Simulation summary

crystal & method & remark & result \\
\hline
Ni$_{3}$Zr on a-HfO$_{2}$ & r2SCAN & a learned potential made the glass & workfunction of the detached gate metal 3.71 eV; unrelaxed W$_{sep}$ 3.14 J/m2 \\
Ca$_{3}$Ni on a-HfO$_{2}$ & r2SCAN & a learned potential made the glass & workfunction of the detached gate metal 2.83 eV \\
Zr$_{3}$Nb on a-Al$_{2}$O$_{3}$ & r2SCAN & a learned potential made the glass & workfunction of the detached gate metal 3.39 eV; unrelaxed W$_{sep}$ 3.67 J/m2 \\
Mg$_{3}$Ta on a-HfO$_{2}$ & r2SCAN & a learned potential made the glass & workfunction of the detached gate metal 3.43 eV \\